| crystal | symmetry | case | method | remark | result |
|---|---|---|---|---|---|
| Co5Mn3Te8 | P-4m2 | - | r2SCAN | - | calculated least direct gap 0.93 eV |
| ZrRh3B2 | P6/mmm | - | r2SCAN | - | volume 13 Å³/atom |
| Cu5HgS4 | C2 | spin-restricted | r2SCAN | - | density 6.16 g/cm³; cohesive energy 3.39 eV/atom; states at Fermi level 0.313 per eV per atom |
| LuBiO3 | R-3 | - | HSE06 | - | calculated band gap 4.1 eV |
| NaMnF4 | C2/m | compare: structure | RPBE | - | band gap in RPBE 1.93 eV |
| cotunnite-type MnF2 | Pnma | - | spin-polarised G0W0 from HSE06 | - | margin from the conduction edge up to the lowest empty d level by G0W0 from HSE06 2.26 eV |
| ScIBr | P-1 | - | r2SCAN+rVV10 | - | formation energy -1.5 eV/atom |
| FeIrO3 | R3c | - | r2SCAN | - | largest atomic moment 3.69 μB; magnetisation 0.00 T; lead of parallel spins over the best other order -121 meV per magnetic atom |
| K5CuO2Te | P4/mmm | - | HSE06 | - | calculated band gap 2.6 eV |
| LuPd2Si2 | I4/mmm | - | r2SCAN | - | density 8.93 g/cm³; energy above competing phases -65 meV/atom; cohesive energy 5.28 eV/atom; states at Fermi level 0.42 per eV per atom |
| Li3CuS2 | P-4m2 | - | r2SCAN | - | density 2.80 g/cm³; energy above competing phases 19 meV/atom; cohesive energy 3.59 eV/atom |
| CeYNi2P2 | P-3m1 | - | r2SCAN | - | bulk modulus 125 GPa |
| La2Au3Sn6 | I4mm | - | r2SCAN | - | formation energy -0.5 eV/atom |
| FePdF5 | C2 | - | r2SCAN+U | - | net magnetic moment 0.4 μB/atom |
| EuOI (europium oxyiodide) | P4/nmm | - | r2SCAN+rVV10 | - | formation energy -2.5 eV/atom |
| HoGa2 (holmium digallide) | P6/mmm | - | r2SCAN | 4f moments left out | net magnetic moment 0.0 μB/atom |
| Ba2CdTl3 | P3m1 | - | r2SCAN | - | net magnetic moment 0.0 μB/atom |
| CuRuF8 | P-1 | - | r2SCAN | - | density 4.10 g/cm³; energy above competing phases 110 meV/atom; cohesive energy 3.43 eV/atom |
| Na2PdH4 | I4/mmm | - | PBE | - | calculated band gap 2.3 eV |
| BiFeO4 | P2/c | - | r2SCAN | - | volume 12 Å³/atom |
| NaPbFe2O6 | P312 | - | r2SCAN | - | formation energy -1.3 eV/atom |
| LaMn3N | Pm-3m | - | r2SCAN | - | formation energy 0.0 eV/atom |
| AtIBr | P-1 | - | HSE06 | - | calculated least direct gap 1.98 eV |
| URh2GaSi | P4/nmm | - | r2SCAN | - | largest atomic moment 2.19 μB; magnetisation 0.00 T; size of the spin polarisation at Fermi level 0.0 %; lead of parallel spins over the best other order -42 meV per magnetic atom |
| LuMn2O5(OH) | Cm | - | r2SCAN | - | largest atomic moment 2.41 μB; magnetisation 0.00 T; lead of parallel spins over the best other order -23 meV per magnetic atom |
| TlBi2Cl7 | Cmcm | - | PBE | - | net magnetic moment 0.0 μB/atom |
| GePH | P213 | - | r2SCAN | - | calculated band gap 2.4 eV |
| RbMn2AsPo | I4mm | - | r2SCAN | - | net magnetic moment 0.0 μB/atom |
| TcP2O7 | P21 | - | r2SCAN | - | largest atomic moment 1.72 μB; magnetisation 0.00 T; lead of parallel spins over the best other order -12.5 meV per magnetic atom |
| RaBaFeTeO6 | C2/m | - | r2SCAN+U | - | largest atomic moment 3.40 μB; magnetisation 0.00 T; lead of parallel spins over the best other order -13 meV per magnetic atom |
| Li2CdGe | R-3m | - | r2SCAN | - | formation energy -0.3 eV/atom |
| Ti4Co2AgIn4 | P2/m | - | r2SCAN | - | volume 18 Å³/atom |